Within r²SCAN+rVV10, tetragonal GaBaKTe5 (I4/mcm) is found to have a magnetic moment of 0.00 μB/atom.
monoclinic RuSc2Ge2 (C2/m) was studied in r²SCAN, where its volume equals 18.0 Å³/atom.
monoclinic V2O5 (C2/m) (compare: structure) was studied in BEEF-vdW against the same structure, where its energy in BEEF-vdW above the lower structure in its try's report equals 40 meV per atom.
Within PBE, Ca4Be5B2N8 (P1) (no spin) is found to have a density of 2.74 g/cm³ and a cohesive energy of 5.31 eV/atom.
Within PBE, monoclinic CrCs2O4 (C2/m) is found to have a formation energy of -2.03 eV/atom. In experiments on CrCs2O4 (Pnma), the formation enthalpy is -341.57 kcal/mol (298 K).
rhombohedral Be3Ni3FeSi (R3) was studied in PBEsol, where its magnetic moment equals 0.00 μB/atom.
orthorhombic AuBiSeCl2 (Cmcm) was studied in r²SCAN+D3, where its magnetic moment equals 0.00 μB/atom.
Within PBE, triclinic EuCs4Si2Te6 (P1) is found to have a density of 4.39 g/cm³, an energy above competing phases of 23 meV/atom and a cohesive energy of 3.06 eV/atom.
KCa2Tl (Fm-3m) was studied in HSE06 with spin-orbit coupling, where its band gap with spin-orbit coupling in HSE06 equals 0.26 eV, its split-off energy of the valence edge in HSE06 equals 0.729 eV, its spin splitting at the valence edge in HSE06 equals 0.000 meV, its Rashba coefficient of the valence edge in HSE06 equals 0.00 eV Å, its spin splitting at the conduction edge in HSE06 equals 0.000 meV and its Rashba coefficient of the conduction edge in HSE06 equals 0.00 eV Å.
tetragonal ScGeTe (P4/nmm) was studied in r²SCAN, where its volume equals 22.3 Å³/atom.
Within HSE06, orthorhombic VNaTeO6 (Ima2) is found to have a calculated band gap of 3.35 eV.
gamma-MgH2 (Pbcn) was studied in HSE06, where its calculated least direct gap equals 4.88 eV.
cubic SnKAs (P-43m) was studied in HSE06, where its calculated least direct gap equals 1.28 eV.
phenakite-type BeLi2F4 was studied in r²SCAN, where its calculated band gap equals 8.60 eV.
monoclinic FeFrF3 (C2/m) was studied in r²SCAN+U, where its magnetic moment equals 0.00 μB/atom.
Within r²SCAN, GdAuSi (P-6m2) is found to have a largest atomic moment of 7.13 μB, a magnetisation of 0.00 T, a size of the spin polarisation at Fermi level of 0.0 % and a lead of parallel spins over the best other order of -1 meV per magnetic atom.